DFT results

[r2SCAN+rVV10] a free-standing (101) film of 8 cation layers cut from polar orthorhombic (Pca21) HfO2, polar axis c, with 1 H2O taken up on each face per 36 Å² cell (remark: not checked against measurements; it may have no barrier to the lower form; sensitive to the arrangement of H; only metastable; the k-mesh can miss a band edge): electron affinity (from the bulk band edge, polarization's positive face) = 0.96 eV, electron affinity (from the bulk band edge, polarization's negative face) = 3.23 eV